Computed values

| crystal | system | functional | remark | result |
|---|---|---|---|---|
| N2O adsorbate on Ru(0001) predosed with 1.3 cod per square nanometre | 1.59 nm² cell, cod: 1,5-cyclooctadiene | rev-vdW-DF2 | this method missed its lab check on clean surfaces | adsorption energy (negative if bound) -1.43 eV |
| initially bare α-quartz SiO2(0001), closed by siloxane bridges, after replacing 2.8 O per nm² by S | reaction O(surface) + H2S(g) → S(surface) + H2O(g), cell area 1.44 nm² | HSE06//r2SCAN+rVV10 | not checked against measurements | mean reaction energy (from zero up to this coverage) 1.37 eV; mean reaction energy (from 1.4 per nm² up to this coverage) 1.08 eV |